crystal, symmetry, system, functional, remark, result
fluorine-terminated m-HfO2(001) with a bridging F density of 7.6 nm⁻², -, "B atom (in B2H6; bonded to 4 H, and to Hf of the surface) of reacted B2H6 (rearranged), coverage 0.95 per nm²", PBEsol ΔSCF on r2SCAN+rVV10 geometries, "its lab check passed, but had no case like this; one of several forms of this termination; the surface is metastable, as it has a lower form; other products may be lower", "core-level B 1s binding energy (from the vacuum level of the adsorbate-free surface, calibrated to one measured line) 194.26 eV"
wet-etch step in which aqueous OH⁻ breaks the Ti-O bond of the TiO2 cluster model Ti(OH)3-OTi(OH)3, -, "1 further explicit water, etchant at 1 mol/L, hydrolysis", ωB97M-V/C-PCM//B3LYP-D4, "this method missed its lab check; includes the metal's uptake of water; the metal may hold too few waters; with so few waters the separated reactants lie too high, so the etchant seems too reactive; forms with a further bridge, which can be much lower, were left out", "Gibbs energy of the reactant complex relative to the separated reactants (25 °C) -85.5 kJ/mol; Gibbs energy of the transition state relative to the separated reactants (Ti-O breaks, 25 °C) -60.2 kJ/mol; Gibbs energy of the product complex relative to the separated reactants (25 °C) -64.5 kJ/mol"
the reaction cyclo[C(CH2)CCHCHCH]* → cyclo[C(CH)CCHCHCH]* + H* on Si-terminated PtSi(011) (axes b < a < c) precovered with 15.8 Si per nm², -, 1.58 nm² cell, optB88-vdW//rev-vdW-DF2, "the same calculation in rev-vdW-DF2 missed its lab check on clean surfaces' barriers; the surface itself rearranges; the layer rearranges into a higher form than its reference, and a lower one may exist; the search may have missed a lower arrangement of the layer", "activation barrier from the adsorbed reactant 1.25 eV; energy of the transition state less that on the clean surface, both relative to the gas -0.55 eV"
adatom of vanadium on free-standing monolayer 2H-WS2, -, -, rev-vdW-DF2, not checked against measurements, binding energy of the free neutral atom to the sheet (positive if bound) 2.22 eV
fourth transition state in the aqueous cleavage of the Si-N bond of SiF2-NH in the ring SiF2NH(SiH2NH)3 (a cluster model of silicon nitride) by F⁻, -, "3 further explicit waters, etchant at 1 mol/L, associative path; at this point: Si-N breaks", B3LYP-D4/C-PCM, -, Si-N distance (bond to the leaving group) 2.868 Å; magnitude of the imaginary frequency 72 cm-1
diamond cubic Si, -, "nearest-neighbor As_Si–Zn_Si pair, net spin 1 μB at charge 0 and 0 μB at charge -1", hybrid DFT (HSE06), "the carrier changes its orbital on the way; from an extrapolated curve; such barriers missed their lab check, and real ones can be far lower", classical capture barrier from the configuration-coordinate curves (electron capture at charge 0) 0.66 eV
V_N–H complex near the Al2SiO5/GaN(0001) interface, -, "0.8 Å into the GaN from interface 2, the N face, (000-1), of GaN against Al2SiO5", HISS, one site in one model; includes a wider rearrangement of the stack; the passivant doesn't stay bonded at the defect; its depth differs with its charge; not checked against measurements, binding energy (positive if bound) relative to a free H atom (charge +2 before and after) 3.68 eV; binding energy (positive if bound) relative to a free H atom (Fermi level at the VBM of GaN) 4.37 eV; binding energy (positive if bound) relative to a free H atom (Fermi level at mid-gap of GaN) 2.74 eV
gaseous Pt(CH3CH(CH3)O)F5, -, -, r2SCAN-D4//ωB97X-D3(BJ), "the singlet is spin-contaminated, so the true gap may be twice this; a species has a lower, rearranged form; strong spin-orbit coupling is left out", energy of the singlet relative to the triplet 5.5 kJ/mol
AlTi2C, P63/mmc, Ni_i migration, DFT (r2SCAN), -, magnetic moment of Ni (at the transition state) 0 μB; relaxation volume (at the transition state) 7.4 Å³; shortest Ni-Al distance (at the transition state) 2.19 Å; shortest Ni-Ti distance (at the transition state) 2.48 Å
reduction [Ni(NH3)(H2O)5]³⁺ + e⁻ = [Ni(NH3)(H2O)5]²⁺ in aqueous solution, -, -, ωB97M-V/SMD//B3LYP-D4 with 12 explicit outer waters, the method's mean absolute error on like measurements is 0.19 V, standard reduction potential vs SHE 2.57 V
"single Cs atom on unsupported 1H-phase WSe2 monolayer with a W vacancy and three of the Se atoms bonded to it also missing, cut from the upper face", -, -, r2SCAN+rVV10, not checked against measurements; the saddle is unconfirmed, barrier to pass through the sheet from where it lands (from above) 4.24 eV; barrier to pass through the sheet from where it lands (from below) 4.23 eV
MoCl4 adsorbed on Mo(321) precovered with 16.2 B per nm², -, 1.11 nm² cell, rev-vdW-DF2, a pose with a barely broken bond is lower; an adsorbed state may be short-lived; it may split as it lands; the search may have missed a lower arrangement of the layer, shortest bond from adsorbate Mo to surface B 2.14 Å; shortest bond from adsorbate Mo to surface Mo 2.65 Å; shortest bond from adsorbate Cl to surface Mo 2.42 Å; shortest bond from adsorbate Cl to surface B 1.91 Å; longest Mo-Cl bond length within the adsorbate 2.47 Å
wurtzite GaN, P63mc, "In on Ga's site next to a vacancy of N, charge +2, spin 1/2, about Cs symmetry, nucleus: Ga with 3 N at 1.88 Å, 3.38 Å from the atom with the most spin", r2SCAN on HSE06 geometries, the isotropic part lacks core polarization; in a test radical the isotropic part was over 25% off the all-electron value, isotropic ⁶⁹Ga hyperfine coupling a -42.7 MHz; axial ⁶⁹Ga hyperfine coupling b (A∥ = a + 2b) 12.1 MHz
"indium zinc oxide (amorphous, 1 In per 5 Zn)", -, "O atom (neighbours Zn at 1.91 Å (which has 4 O), Zn at 1.94 Å (4 O), Zn at 2.00 Å (4 O), Zn at 2.01 Å (3 O); 2.55 Å from the defect) at interstitial H (charge -1; as H on metal; nearest metals Zn at 1.7 Å, Zn at 1.8 Å, Zn at 2.2 Å, Zn at 2.7 Å and Zn at 2.7 Å)", HSE06 ΔSCF on r2SCAN geometries, "not checked against measurements; a learned potential made the glass; usually not the lowest form at this charge; without the cell's charged background, about 0.2 eV higher per unit of positive charge", core-level O 1s binding-energy shift (relative to its element's mean in the defect-free film) 0.10 eV
F diffusion along the coincidence interface of Rh(111) with TiN(001), -, "matched at 16:11 surface cells, rotated by 4.3°, TiN strained by 2.4% and -0.8%", DFT (r2SCAN), this method missed its lab check; an idealized interface, energy of the substitutional F above the most stable state of F there 0.00 eV; energy of the pair of substitutional F and a vacancy on Rh sites above the most stable state of F there 0.57 eV; energy of the interstitial F above the most stable state of F there 1.31 eV
rutile (TiO2), -, "Fe_Ti center, net spin 5 μB at charge -1 and 4 μB at charge -2", DD-r2SCAN, "depends on the cell's size; the host also self-traps holes; such barriers missed their lab check, and real ones can be far lower", classical capture barrier from the configuration-coordinate curves (hole capture at charge -2) 1.22 eV